At the PET-OMat-S (machine-learned potential) level, Ni5FeMn4 (P4/mmm, tetragonal) shows a bulk modulus K of 150 GPa. According to r2SCAN+D3(BJ), ScPd2Ga (P63/mmc) has a density of electronic states g(E) within roughly 0.2 eV on either side of the Fermi level of 0.598 states/eV per atom.